DFT results

At the r²SCAN level, zinc beryllium telluride (Zn₃BeTe₄) [I4̄2m] shows a maximum eigenvalue of the hole effective-mass tensor of 0.504 m_e, a vertical energy spacing from the valence band edge to the next band below of 0.00 eV and an n-type N_v*K* of 2.5. At the r2SCAN+rVV10 level, SrH2 [Fm-3m] shows a maximum eigenvalue of the hole effective-mass tensor of 0.38 m_e, a vertical energy spacing from the valence band edge to the next band below of 3.00 eV, a closest approach in energy of the next band to the lowest conduction band in the vicinity of the CBM of 5.00 eV and a minimum VB1–VB2 splitting over states near the VBM of 3.00 eV. According to r2SCAN+rVV10, ZrGeTe₄ [Cmc2₁] has a maximum eigenvalue of the hole effective-mass tensor of 0.84 m_e, a vertical energy spacing from the valence band edge to the next band below of 0.24 eV, a closest approach in energy of the next band to the lowest conduction band in the vicinity of the CBM of 0.00 eV, a minimum VB1–VB2 splitting over states near the VBM of 0.14 eV, a minimum in-plane hole mass m_h* of 0.31 m_e and a hole mass anisotropy ratio m*_max/m*_min in the layer plane of 2.7. According to r2SCAN+rVV10, AlSbSe3 [Cmc21] has a maximum eigenvalue of the hole effective-mass tensor of 6.49 m_e, a vertical energy spacing from the valence band edge to the next band below of 0.34 eV, a closest approach in energy of the next band to the lowest conduction band in the vicinity of the CBM of 0.19 eV, a minimum VB1–VB2 splitting over states near the VBM of 0.18 eV, an energy separation between the CBM and the opposite-spin conduction band edge of 0.00 eV and a splitting between the spin-up and spin-down valence band maxima of 0.00 eV.